Computed values

PBEsol run on V_Al migration along the CsCl-type IrAl Σ3(111)[1-10] STGB (remark: not checked against measurements) finished: migration barrier (along [1-10]) = 0.98 eV, migration barrier (along [11-2]) = 0.98 eV, migration barrier in the easiest direction minus the bulk's = -1.47 eV, migration barrier in the easiest direction minus the bulk's, plus the segregation energy = 0.23 eV
RPBE run on diffusion of the N self-interstitial along the (10-12) twin boundary in WC-type TaN (remark: not checked against measurements) finished: migration barrier (along [1-210]) = 0.93 eV, migration barrier (along [10-1-1]) = 3.14 eV, migration barrier in the easiest direction minus the bulk's = -1.49 eV, migration barrier in the easiest direction minus the bulk's, plus the segregation energy = -6.17 eV
r2SCAN run on B31 NiSi, nickel-vacancy-assisted migration of nickel-site gold, path: the lowest for long-range travel along one line (remark: not checked against measurements) finished: migration barrier = 2.59 eV
r2SCAN run on AlRu (Pm-3m, No. 221), Ru–vacancy pair on the Al sublattice (remark: this method missed its lab check on diffusion in compounds; its lowest form is Ru vacancy plus 2 × Ru on Al's site; uses lower magnetic states in which it wasn't relaxed) finished: migration barrier = 2.80 eV, activation energy of diffusion, formation plus migration (stoichiometric crystal at 300 °C) = 5.89 eV, saddle-point energy relative to the unreconstructed defect = 1.52 eV
HSE06 on r2SCAN geometries run on MoP (P-6m2), Cu migration by the vacancy mechanism, on Mo's site, paired with a vacancy of Mo (remark: not checked against measurements; a structure wasn't relaxed in its final electronic state; a saddle isn't fully relaxed; a hybrid on so coarse a k-mesh is unreliable in a metal; activation energies built on it missed their lab check) finished: migration barrier (within the (001) plane) = 3.78 eV
PBEsol on r2SCAN geometries run on Ta2N (P-31m, No. 162), copper diffusing by the vacancy mechanism, Ta-site substitutional–vacancy pair, vacancy also on the Ta site (remark: not checked against measurements; activation energies built on it missed their lab check) finished: migration barrier (within the (001) plane) = 3.28 eV, upper bound on the migration barrier (in all three dimensions) = 3.40 eV, top of the highest hop in which the guest moves (above the lowest guest-vacancy pair) = 3.23 eV
r2SCAN run on C54 TiSi2 (Fddd), Mn migration by the vacancy mechanism, path: the lowest for long-range travel along one line, on Ti's site, paired with a vacancy of Ti (remark: not checked against measurements) finished: migration barrier = 4.09 eV
r2SCAN run on W2C (P-31m, No. 162), silicon diffusing by the vacancy mechanism, W-site substitutional–vacancy pair, vacancy also on the W site (remark: not checked against measurements; activation energies built on it missed their lab check) finished: migration barrier (along [001]) = 2.86 eV, upper bound on the migration barrier (in all three dimensions) = 3.02 eV, top of the highest hop in which the guest moves (above the lowest guest-vacancy pair) = 2.71 eV
RPBE on r2SCAN geometries run on TiC (Fm-3m, No. 225), copper diffusing by the vacancy mechanism, C-site substitutional–vacancy pair, vacancy also on the C site (remark: not checked against measurements; activation energies built on it missed their lab check) finished: migration barrier (in all three dimensions) = 2.48 eV, top of the highest hop in which the guest moves (above the lowest guest-vacancy pair) = 1.06 eV
PBEsol run on Al3Cu2 (P-3m1, No. 164), copper vacancy (remark: the same calculation in r2SCAN missed its lab check on diffusion in compounds; a lower path may exist) finished: migration barrier (in the basal plane) = 1.56 eV, activation energy of diffusion, formation plus migration (in the basal plane, stoichiometric crystal at 300 °C) = 1.78 eV, migration barrier (along c) = 1.81 eV, activation energy of diffusion, formation plus migration (along c, stoichiometric crystal at 300 °C) = 2.03 eV
r2SCAN run on β-Si3N4 (P6_3/m, No. 176), diffusion of interstitial bromine, path: the lowest for long-range travel along one line, charge +1 (remark: not checked against measurements) finished: migration barrier = 0.33 eV, migration volume (positive if pressure raises the barrier) = -1.2 Å³, slope of the migration barrier with tensile biaxial strain in the (001) plane = 33 meV/%, slope of the migration barrier with tensile strain under uniaxial stress along [100] (minimum over orientations) = -103 meV/%, slope of the migration barrier with tensile strain under uniaxial stress along [100] (maximum over orientations) = 111 meV/%
PBEsol run on AlZr3 (Pm-3m, No. 221), zirconium vacancy (remark: the same calculation in r2SCAN missed its lab check on diffusion in compounds) finished: migration barrier = 1.03 eV, activation energy of diffusion, formation plus migration (stoichiometric crystal at 300 °C) = 3.19 eV
PBEsol run on diamond cubic Si (Fd-3m), Bi migration by the vacancy mechanism, path: the lowest for long-range travel, on Si's site, paired with a vacancy of Si, charge -1 (remark: a change of spin could lower the barrier) finished: migration barrier = 1.53 eV
PBEsol on r2SCAN geometries run on ScAl3 (Pm-3m, No. 221), sodium diffusing by the vacancy mechanism, Al-site substitutional–vacancy pair, vacancy also on the Al site (remark: not checked against measurements; activation energies built on it missed their lab check) finished: migration barrier (in all three dimensions) = 1.03 eV, top of the highest hop in which the guest moves (above the lowest guest-vacancy pair) = 0.25 eV
r2SCAN run on CoSi (P2_13, No. 198), silicon self-interstitial (remark: this method missed its lab check on diffusion in compounds; its lowest form is Si on Co's site plus Co interstitial) finished: migration barrier = 0.80 eV, activation energy of diffusion, formation plus migration (stoichiometric crystal at 300 °C) = 7.23 eV, migration barrier counted from the lowest metastable state on its path = 0.21 eV, saddle-point energy relative to the unreconstructed defect = 0.24 eV
r2SCAN run on Al vacancy on the Al-terminated (101) surface of D0_22 Al3Ta, most stable bulk-truncated termination (remark: this method missed its lab check on pure metals' adatoms; this ideal face wouldn't be stable in equilibrium) finished: migration barrier (along [010]) = 0.79 eV, activation energy of diffusion, formation plus migration (along [010], stoichiometric crystal at 300 °C) = 1.06 eV, migration barrier (across [010]) = 1.03 eV, activation energy of diffusion, formation plus migration (across [010], stoichiometric crystal at 300 °C) = 1.30 eV
RPBE on r2SCAN geometries run on CoSi2 (Fm-3m, No. 225), nickel diffusing by the vacancy mechanism, Co-site substitutional–vacancy pair, vacancy also on the Co site (remark: not checked against measurements; an upper bound; activation energies built on it missed their lab check) finished: migration barrier (in all three dimensions) = 2.40 eV, top of the highest hop in which the guest moves (above the lowest guest-vacancy pair) = 2.17 eV
HSE06 run on wurtzite AlN, aluminum-vacancy-assisted migration of aluminum-site zinc, path: the lowest for long-range travel within one plane, charge -4 (remark: the pair may not be bound; not checked against measurements) finished: migration barrier = 2.39 eV
r2SCAN run on alpha-quartz GeO2, diffusion of interstitial nitrogen, path: the lowest for long-range travel, charge -1 (remark: not checked against measurements) finished: migration barrier = 1.76 eV
PBEsol run on cubic BN, boron-vacancy-assisted migration of boron-site gallium, path: the lowest for long-range travel, charge -3 (remark: not checked against measurements) finished: migration barrier = 3.06 eV, migration volume (positive if pressure raises the barrier) = 0.2 Å³, slope of the migration barrier with tensile biaxial strain in the (001) plane (minimum over orientations) = -118 meV/%, slope of the migration barrier with tensile biaxial strain in the (001) plane (maximum over orientations) = 174 meV/%, slope of the migration barrier with tensile strain under uniaxial stress along [110] (minimum over orientations) = -78 meV/%, slope of the migration barrier with tensile strain under uniaxial stress along [110] (maximum over orientations) = 100 meV/%
r2SCAN run on diffusion of the interstitial H along the Σ3 (112)[1-10] symmetric tilt grain boundary in CsCl-type NiAl (remark: not checked against measurements) finished: migration barrier (along [1-10]) = 0.78 eV, migration barrier (along [11-1]) = 0.80 eV, migration barrier in the easiest direction minus the bulk's = 0.22 eV, migration barrier in the easiest direction minus the bulk's, plus the segregation energy = -0.13 eV
PBEsol run on diffusion of the Al vacancy along the coincidence interface of NiAl(110) with bcc Ta(110), 2:3 surface unit cells, twist angle 0°, in-plane strain in Ta of 0.1% and 0.1% (remark: the same calculation in r2SCAN missed its lab check; an idealized interface) finished: migration barrier (along [001]) = 1.70 eV, migration barrier (along [1-10]) = 2.04 eV, migration barrier in the easiest direction minus the bulk's = -0.20 eV, migration barrier in the easiest direction minus the bulk's, plus the segregation energy = -0.47 eV
optB86b-vdW on r2SCAN geometries run on TaSi2 (P6_222, No. 180), molybdenum diffusing by the vacancy mechanism, Ta-site substitutional–vacancy pair, vacancy also on the Ta site (remark: not checked against measurements; an upper bound; a lower path may be missing; activation energies built on it missed their lab check) finished: migration barrier (along [001]) = 5.54 eV, upper bound on the migration barrier (in all three dimensions) = 5.63 eV, top of the highest hop in which the guest moves (above the lowest guest-vacancy pair) = 5.43 eV
r2SCAN run on HfSi (Pnma, No. 62), hafnium vacancy (remark: this method missed its lab check on diffusion in compounds; a lower path may exist) finished: migration barrier (along a) = 4.09 eV, activation energy of diffusion, formation plus migration (along a, stoichiometric crystal at 300 °C) = 6.35 eV, migration barrier (along c) = 4.09 eV, activation energy of diffusion, formation plus migration (along c, stoichiometric crystal at 300 °C) = 6.35 eV